We ran GGA-PBEsol on Ti8Fe6CoIr in I4/mmm and found that its lowest optical phonon frequency at Γ (imaginary shown as negative) is 80.92 cm^-1.
When Al4SbSe3 in I4/mmm is calculated with GGA-PBEsol, the lowest optical phonon frequency at Γ (imaginary shown as negative) is 55.84 cm^-1.
When LaGa₂ in P6/mmm, No. 191 (-3.6% biaxial strain in the (11-20) plane, other dimensions held) is calculated with GGA-PBEsol, the lowest optical phonon frequency at Γ (imaginary shown as negative) is 60.85 cm^-1.
We ran SevenNet-0 (machine-learned potential) on MgLa₂SiO₆ in R3̄, No. 148 and found that its lowest optical phonon frequency at Γ (imaginary shown as negative) is 35.92 cm^-1.
When EuIr₂Sb₂ in I4/mmm, No. 139 is calculated with SevenNet-l3i5 (machine-learned potential), the lowest optical phonon frequency at Γ (imaginary shown as negative) is 51.13 cm^-1.
When Fe₂PtPd in Pmmm, No. 47 is calculated with EAM (force field), the lowest optical phonon frequency at Γ (imaginary shown as negative) is 81.75 cm^-1.
We ran MACE-MPA-0 (machine-learned potential) on Ru₅NiSi₆ in C2/m, No. 12 and found that its lowest optical phonon frequency at Γ (imaginary shown as negative) is 80.15 cm^-1.
We ran GGA-PBEsol on TiNb3C4 in Pmm2 and found that its lowest optical phonon frequency at Γ (imaginary shown as negative) is -94.80 cm^-1.
When Pd₂InTe in P6̄m2, No. 187 is calculated with BLYP, the lowest optical phonon frequency at Γ (imaginary shown as negative) is 83.45 cm^-1.
We ran PET-OMat-S (machine-learned potential) on Fe₈Al in I4/mmm, No. 139 and found that its lowest optical phonon frequency at Γ (imaginary shown as negative) is 127.1 cm^-1.
We ran PET-MAD-S 1.6 (machine-learned potential) on Cd₂Al₃GaSe₈ in C2, No. 5 and found that its lowest optical phonon frequency at Γ (imaginary shown as negative) is 42.84 cm^-1.
We ran GGA-PBEsol on Ag2Se3 in Fdd2 and found that its lowest optical phonon frequency at Γ (imaginary shown as negative) is 16.25 cm^-1.
When W₂AuAl in I4/mmm, No. 139 is calculated with MACE-MPA-0 (machine-learned potential), the lowest optical phonon frequency at Γ (imaginary shown as negative) is 72.86 cm^-1.
When Au₂Ag₆P in Immm, No. 71 is calculated with GGA-PBEsol, the lowest optical phonon frequency at Γ (imaginary shown as negative) is 32.21 cm^-1.
When Au₄AgSb in C2/m, No. 12 is calculated with PET-MAD-S 1.6 (machine-learned potential) (remark: doubtful: it relaxed to a cell whose proportions differ from the given one's by over 8%), the lowest optical phonon frequency at Γ (imaginary shown as negative) is 36.01 cm^-1.
When MgTi3Ir2NiIn2 in Amm2 is calculated with SevenNet-0 (machine-learned potential), the lowest optical phonon frequency at Γ (imaginary shown as negative) is 53.65 cm^-1.